DFT results

DFT (PBEsol) run on RhCo2Al4 (R-3m), Al_i[0] defect, 28-atom cell finished: D(E) averaged from about 0.4 eV below to about 0.4 eV above EF = 0.403 states/eV per atom
hybrid DFT (HSE06) run on ScZr3Cu4 (P4/mmm), (110)-oriented surface, 9.1 Å film (remark: doubtful: it includes the strain energy of another functional's geometry) finished: γ_surf = 1.55 J/m²
DFT-LDA run on Ti3Ni4 (R-3) finished: D(E) averaged from about 0.4 eV below to about 0.4 eV above EF = 0.937 states/eV per atom
DFT-LDA run on ZnTe (R-3m) finished: conduction-band effective mass = 0.14 m_0; vs measured: ZnTe (F-43m): electron mass = 0.12 m_e (weighted average over directions)
hybrid DFT (HSE06) run on LiBeAs (P63mc), (11-20) surface, 5.8 Å film finished: ionization potential (IP) = 4.86 eV
hybrid DFT (HSE06) run on Pd2PtGe2 (Cmc21), (010) surface, 20.4 Å film finished: work function = 4.56 eV
DFT-LDA run on Cr3CoTe8 (C2/m), ultrathin sheet, 1 layer (remark: doubtful) finished: work function = 5.14 eV
hybrid DFT (HSE06) run on In3AlAs4 (P3m1) finished: enthalpy of formation = -0.40 eV/atom
r2SCAN+SOC run on PtSi (I4/mcm), (101)-oriented surface, 8.0 Å film finished: D(E) averaged from about 0.2 eV below to about 0.2 eV above EF = 0.453 states/eV per atom
GAM run on KAs4O6Br (P6/mmm), v_As[0] defect, 36-atom cell finished: highest spin moment of any atom = 0.280 μB
DFT (r2SCAN) run on Fe4ZnGa (C2/m), (010) surface, 8.1 Å film finished: magnetic moment per atom = 1.75 Bohr magnetons per atom
PET-MAD-S 1.6 (machine-learned potential) run on K4MgCdSn2 (P-6m2) finished: average volume per atom = 36.0 Å3/atom
MS1 run on Hf2Ta2C3N (Pmmm), Ta_Hf[0] defect (next to 4 C and 2 N), 32-atom cell finished: D(E) averaged from about 0.4 eV below to about 0.4 eV above EF = 0.247 states/eV per atom
DFT (PBEsol) run on VSiSb (P4/nmm) finished: enthalpy of formation = -0.38 eV/atom
TM run on AlB2-type TiB2 (P6/mmm), Cr substituting for Ti, 25% Cr finished: D(E) averaged from about 0.4 eV below to about 0.4 eV above EF = 0.262 states/eV per atom, spin polarization near the Fermi level = 15.78 %, net spin magnetization integrated over the cell = 1.415 μB, highest spin moment of any atom = 1.465 μB
rev-vdW-DF2 run on Rh, Sc_Rh defect, 1 in 27 finished: D(E) averaged from about 0.4 eV below to about 0.4 eV above EF = 1.357 states/eV per atom
DFT (PBEsol) run on Cu5Zn2Al (I4/mmm), (100)-oriented surface, 9.3 Å film finished: γ_surf = 1.63 J/m²
DFT (PBEsol) run on Mo2NiAl9 (P1), N_i[0] defect, 36-atom cell finished: D(E) averaged from about 0.4 eV below to about 0.4 eV above EF = 0.395 states/eV per atom
r2SCAN+rVV10 run on YScMn2CSi2 (Cm) finished: average volume per atom = 14.9 Å3/atom
DFT (PBEsol) run on SnSi6C4Ge3 (Cm), v_C[0] defect (site 1 of 4), 42-atom cell (remark: doubtful: a label or description may not fit the structure that was computed) finished: D(E) averaged from about 0.4 eV below to about 0.4 eV above EF = 0.199 states/eV per atom
PBEsol+DMFT run on CrWN2 (Cm), vanadium substituting for Cr, 1 in 8 finished: largest paramagnetic-state d-shell local moment at long times = 2.514 μB, instantaneous d-shell moment (maximum over sites) = 2.867 μB
DFT (PBEsol) run on RhCuNi2Pd2 (I4mm) finished: average volume per atom = 12.5 Å3/atom
PET-OMat-S (machine-learned potential) run on InGa3P3Sb (P3m1) finished: arithmetic mean of the Voigt and Reuss shear moduli = 30.56 GPa, Young's modulus E in the Hill approximation = 78.05 GPa, C11 = 103.8 GPa, C12 = 39.86 GPa, C13 = 26.16 GPa, C33 = 134.3 GPa
DFT (PBEsol) run on TlCdCrCl6 (P312), (11-20)-oriented surface, 13.0 Å film finished: EA = 5.44 eV